At the RPBE//rev-vdW-DF2 level, the reaction Mo((CH3)3CN)2Cl2* + B* → Mo((CH3)3CN)2Cl* + BCl* on Mo(110) (remark: this method puts whole depositions too far uphill) shows an energy of reaction with all species adsorbed separately of 0.32 eV.
At the rev-vdW-DF2 level, RuH(PF2)2(PF3)2(a) → Ru(PF2)2(PF3)2(a) + H(a) on the Ru(0001) facet (remark: this method puts whole depositions too far uphill; a bond is so stretched that an adsorbate may be little more than its pieces) shows an energy of reaction with all species adsorbed separately of -0.24 eV.